pristine TiN(100), bis(cyclopentadienyl)ruthenium adsorbed on a full inhibitor layer of 3-hexyne (bound by hexyne → C6H9* + ½ H2; 2.8 per nm²), less one molecule per cell,, 1.78 nm² cell by r2SCAN+rVV10 → closest approach of the molecule's C to any surface Ti atom 2.91 angstrom, precursor Ru height relative to the top of the undisturbed layer (highest heavy atom) 0.2 angstrom, Bader charge of the adsorbate -0.01 e